Calculated properties

CaHgPoTe (Pmmm), (102) surface; r²SCAN+rVV10; γ_surf: 0.46 J m⁻²
Ag4RuO5 (P-1), without spin polarization; r2SCAN; ρ: 7.30 g/cm³; cohesive energy: 3.63 eV atom⁻¹; density of states at the Fermi level: 0.56 per eV per atom